CoCu3 in Pm-3m / DFT (PBEsol) / Debye characteristic temperature from elastic data: 372.0 K
HfGeN2O in Cc / DFT (PBE) / B0: 91 GPa